formula  symmetry  case  theory  indium-115 quadrupole coupling constant eQV_zz/h [MHz]  integrated spin magnetization in the atom's Voronoi volume [electrons]
InGaZnO4  P2/m  Au on Ga's site, Ga and Zn ordered in rows, charge -1, spin 1/2, about Cs symmetry, nucleus: In with 6 O at 2.15 to 2.22 Å, 3.64 Å from the atom with the most spin, mean of 2 alike  DD-PBE0 on HSE06 geometries  164  0.000